{"compound": "Na2SrPbBr6", "space_group": "R3", "system": "on the lattice of Na2SrPbCl6", "method": "r2SCAN", "mean distance to the nearest neighbour [Å]": 2.771, "mean distance from the Br site to its 4 nearest neighbours [Å]": 2.874}